Within HSE06 ΔSCF on r2SCAN+rVV10 geometries, a Cl atom (bonded to Si; accepting an H bond from O; one of 2 alike) of intact adsorbed SiCl2 on hydroxylated α-Al2O3(0001), with 15.3 bridging OH per nm² (coverage 0.73 per nm²) (remark: its lab check passed, but had no case like this) is found to have a core-level Cl 2p3/2 binding energy (from the vacuum level of the adsorbate-free surface, calibrated to one measured line) of 203.13 eV. A Cl atom (bonded to Hf) of intact adsorbed HfCl4 on clean Ir(111) surface (surface concentration Γ = 0.98 nm⁻²) was studied in PBEsol ΔSCF on r2SCAN+rVV10 geometries (remark: its lab check passed, but had no case like this; a charge-transfer final state, so the main line may lie higher), where its core-level Cl 2p3/2 binding energy (from the Fermi level, calibrated to one measured line) equals 198.22 eV. Within r2SCAN ΔSCF on r2SCAN+rVV10 geometries, a Cl atom (bonded to Si of the surface) of reacted SiCl4 (split into Cl3Si (on Si) and Cl (on Si)) on bare Si(100), with buckled dimers (p(2×2)) (coverage 0.85 per nm²) (remark: its lab check passed, but had no case like this; other products may be lower) is found to have a core-level Cl 2p3/2 binding energy (from the vacuum level of the adsorbate-free surface, calibrated to one measured line) of 203.99 eV. Within r2SCAN ΔSCF on r2SCAN+rVV10 geometries, a Cl atom (bonded to Hf; one of 4 alike) of intact adsorbed HfCl4 on dried amorphous SiO₂ substrate with exposed, strained silicon sites and 1.4 × 10¹⁴ free OH groups per cm² (surface concentration Γ = 0.69 nm⁻²) (remark: its lab check passed, but had no case like this; one small patch, and a learned potential made the glass; the surface is metastable, as it has a lower form; at best metastable, as a reacted form is lower) is found to have a core-level Cl 2p3/2 binding energy (from the vacuum level of the adsorbate-free surface, calibrated to one measured line) of 204.98 eV. A Cl atom (bonded to Zr, and to 2 Ru of the surface) of intact adsorbed ZrCl4 on Ru(0001) slab with an ordered (2×2) overlayer of O adatoms in threefold hcp positions (¼ monolayer) (surface concentration Γ = 0.99 nm⁻²) was studied in RPBE ΔSCF on r2SCAN+rVV10 geometries (remark: its lab check passed, but had no case like this), where its core-level Cl 2p3/2 binding energy (from the Fermi level, calibrated to one measured line) equals 198.84 eV.